r2SCAN+rVV10 run on a free-standing (001) film of 3 cation layers cut from monoclinic (P21/c) Hf0.5Zr0.5O2, Hf and Zr in alternate planes, bare (remark: not checked against measurements) finished: polymorph energy of the bulk from which the slab was cut, measured from the monoclinic (P21/c) bulk = 0.4 meV per cation
one-shot HSE06 on r2SCAN+rVV10 orbitals and geometries run on freestanding ZrO2 membrane with (111) faces and 5 cation layers, derived from the polar oIII polymorph (Pca2_1), polarization along c, NH substituted for O on both surfaces, 4 per surface per 46 Å² cell (remark: not checked against measurements) finished: polymorph energy of the bulk from which the slab was cut, measured from the monoclinic (P21/c) bulk = 62.4 meV per cation